First-principles data

Pt₃SnS₂Se₆, sheet; TPSS (remark: doubtful: it includes the strain energy of another functional's geometry); alloy formation energy referenced to the corresponding Pt₂SSe₃ and Sn₂SSe₃ sheets -8.119 meV/atom
PtSnSSe₃, sheet; PBEsol; alloy formation energy referenced to the corresponding Pt₂SSe₃ and Sn₂SSe₃ sheets -11.38 meV/atom